Calculated properties

B2GP-PLYP-D3(BJ)//ωB97X-D3(BJ) run on gas-phase ion-pair formation e⁻ + GaMe2Br → GaMeBr⁺ + CH3⁻ + e⁻ (remark: not checked against measurements) finished: thermodynamic threshold energy at 0 K = 9.99 eV
PBEsol ΔSCF on r2SCAN geometries run on α-quartz silica, defect pair of a germanium substitutional on silicon and a potassium interstitial defect, charge +1, atom: Ge with 4 O at 1.72 to 1.76 Å, part of the defect (remark: such values missed their lab check) finished: Ge 2p core-level binding energy shift relative to substitutional Ge on the Si site in charge state 0 = 1.03 eV
HSE06 ΔSCF run on all-amorphous ZrO₂-on-Al₂O₃ stack, Al atom (bonded to 6 O at 1.84 to 2.05 Å; 0.1 Å into the amorphous ZrO2 from the interface) in a stack (remark: atoms' shifts narrowly missed their lab check; one small model of the interface; the frozen core made Al's shifts 12% off in test molecules; includes this model's interface dipole) finished: Al 2p XPS peak shift towards higher binding energy from the average position inside the amorphous Al₂O₃ = -0.33 eV
PBEsol run on otherwise H-terminated Si(001)-2×1, band of the twist of BH2 bonded to Ge and Si (mixed with the wag of H bonded to B and Si; one mode per cell) at the reacting site after the step B2H6(g) → BH3* + BH3(g) (at the two atoms of one dimer (bare Si and bare Ge)), computational cell 2.4 nm² in area (remark: not checked against measurements; the product may have lower forms; rough, from few k-points) finished: infrared band strength per cell, summed over the two in-plane axes = 1.3 km/mol
rev-vdW-DF2//r2SCAN+rVV10 run on clean GaN(0001)-(2×2) with Ga adatoms, reaction H2(g) → H* + H* (dissociative adsorption; H goes to the Ga adatom and H to the Ga rest atom) at an adatom and the nearest rest atom (bare Ga and bare Ga), slab model with a 1.05 nm² lateral cell (remark: not checked against measurements) finished: E_ads of the unreacted molecule (negative = bound) = -0.11 eV, reaction energy relative to the separated reactants = -1.08 eV
HSE06 (relaxed in HSE06) run on V_O–H complex with a single H in low-density a-InGaZnO₄ (density 4.75 g/cm³), averaged across sites, EF at the CBM, relative to half the O₂ and half the H₂ energies (remark: a learned potential made the glass; not checked against measurements; some of its traps are shallow in r2SCAN, and may ionise in a larger cell) finished: formation energy at charge -1 = 3.90 eV
ωB97M-V/SMD//B3LYP-D4 with 12 explicit outer waters run on aqueous S²⁻, singlet; ligand, in any protonation state: sulfide finished: avg. total IAO charge on outer H₂O = -0.78 e
harmonic transition-state theory on optB88-vdW//rev-vdW-DF2 run on SiH₂N(CH₃)₂* -> SiHN(CH₃)₂* + H* on PtSi(011) with Si termination, in the b < a < c setting (remark: the same calculation in rev-vdW-DF2 missed its lab check on barriers) finished: log10 of the forward rate constant in s⁻¹ at 200 °C = 3.0, log10 of the forward rate constant in s⁻¹ at 300 °C = 4.8, log10 of the forward rate constant in s⁻¹ at 400 °C = 6.0, log10 of the site-normalized backward rate constant in s⁻¹ at unit coverages, 300 °C = 2.5